DFT results

| Formula | Symmetry | Functional | Remark | Total magnetic moment per atom [μB/atom] |
|---|---|---|---|---|
| Hf5Si3 | P6_3/mcm, hexagonal | r2SCAN | - | 0.00 |
| Sr7Bi16TiO48 | C2/m, monoclinic | HSE06 | - | 0.00 |
| Ta2W4Mo | R-3m, rhombohedral | r2SCAN | - | 0.00 |
| Ni3Se8 | R-3, rhombohedral | OFR2 | - | 0.06 |
| PaAl3 | P6_3/mmc, hexagonal | r2SCAN | - | 0.00 |
| Ag3CuTa12O32 | P222 | HSE06 | - | 0.00 |
| Ba2GaSnN | P2_1/m, monoclinic | r2SCAN | - | 0.00 |
| BaSr3Ti4O12 | I4mm | HSE06 | - | 0.00 |
| Tm7Ta8MoC16 | P-1, triclinic | r2SCAN | 4f moments left out | 0.00 |
| Hf2Ni | I4/mcm, tetragonal | LDA | - | 0.00 |
| BaSrCaWO6 | Cm, monoclinic | r2SCAN | - | 0.00 |
| BiCoO(AsO4) | P-1 | r2SCAN+rVV10 | - | 0.00 |